Computed values

## mercury tin sulfide HgSnS$_3$ [R$\bar{3}$]
LDA (VWN) results
hole eff. mass (directional harmonic avg.): 0.402 mₑ

## gallium aluminum phosphide Ga$_7$AlP$_8$ [P3m1]
revPBE results
hole eff. mass (directional harmonic avg.): 0.255 mₑ